## RbPrO2 [R-3m]
r2SCAN+rVV10 results
remark: 4f moments left out
total magnetic moment per atom: 0.00 Bohr magnetons per atom

## CdSn4Te5 [P3m1]
r2SCAN+rVV10 results
total magnetic moment per atom: 0.00 Bohr magnetons per atom

## Y3AgCuAuTe6 [Cm]
HSE06 results
total magnetic moment per atom: 0.00 Bohr magnetons per atom

## InCaO2 [P4/mmm]
r²SCAN results
total magnetic moment per atom: 0.00 Bohr magnetons per atom

## V2O3F [Pmma]
r2SCAN+U results
remark: the magnetic order is undecided
total magnetic moment per atom: 0.50 Bohr magnetons per atom

## Bi2Ge3Se6 [Cm]
r2SCAN+D4 results
total magnetic moment per atom: 0.00 Bohr magnetons per atom

## Cu3Ba2O5 [Cmmm]
r2SCAN+U results
total magnetic moment per atom: 0.00 Bohr magnetons per atom

## Fe2GeS4 [P-42m]
r²SCAN results
total magnetic moment per atom: 0.00 Bohr magnetons per atom

## TaTiYO6 [P312]
r²SCAN results
total magnetic moment per atom: 0.00 Bohr magnetons per atom

## Zr3YKCs8As8 [C2]
r²SCAN results
total magnetic moment per atom: 0.00 Bohr magnetons per atom

## Al4GeO8 [C2/m]
r²SCAN results
total magnetic moment per atom: 0.00 Bohr magnetons per atom

## VB3 [R-3m]
r²SCAN results
total magnetic moment per atom: 0.00 Bohr magnetons per atom

## SrZnC2N4 [Ccce]
HSEsol results
total magnetic moment per atom: 0.00 Bohr magnetons per atom

## Ge2TeSe [R3m]
r2SCAN+rVV10 results
total magnetic moment per atom: 0.00 Bohr magnetons per atom

## BeZnSi2N4 [I-4]
r²SCAN results
total magnetic moment per atom: 0.00 Bohr magnetons per atom

## CuSbTe2 [R3m]
r²SCAN results
total magnetic moment per atom: 0.00 Bohr magnetons per atom